Computed values

InSb (F-43m) with Be on 1.56% of the In sites (2.3×10²⁰ cm⁻³), periodic array of neutral dopants, at the undoped r2SCAN+rVV10 lattice, no spin-orbit coupling | r2SCAN meta-GGA (remark: not checked against measurements) | carrier group velocity at the Fermi surface divided by that of the pristine host band, corrected for the array's zone folding: 0.99 | Bloch spectral weight of the unfolded band at the Fermi level E_F: 99 % | proportion of the band's wavefunction weight on Be sites at E = E_F: 0.2 % | contribution of the replaced host atom to the band at the Fermi surface before doping: 0.3 %
InP (F-43m) with 6.25% of the In atoms replaced by Ca (1.2×10²¹ cm⁻³), periodic doping, neutral charge state, lattice vectors held at pristine r2SCAN+rVV10 values, SOC off | r2SCAN meta-GGA (remark: not checked against measurements) | carrier group velocity at the Fermi surface divided by that of the pristine host band, corrected for the array's zone folding: 0.72 | Bloch spectral weight of the unfolded band at the Fermi level E_F: 76 % | proportion of the band's wavefunction weight on Ca sites at E = E_F: 3.8 % | contribution of the replaced host atom to the band at the Fermi surface before doping: 1.7 %
Zn-doped InAlP₂ (P-4m2, 1.4×10²¹ cm⁻³, 12.5% of Al sites substituted), non-SOC calculation, ordered alloy host at its undoped r2SCAN lattice constants, periodic neutral impurity array | HSE06 on r2SCAN geometries (remark: not checked against measurements) | carrier group velocity at the Fermi surface divided by that of the pristine host band, corrected for the array's zone folding: 1.04 | Bloch spectral weight of the unfolded band at the Fermi level E_F: 78 % | proportion of the band's wavefunction weight on Zn sites at E = E_F: 3.7 % | contribution of the replaced host atom to the band at the Fermi surface before doping: 0.7 %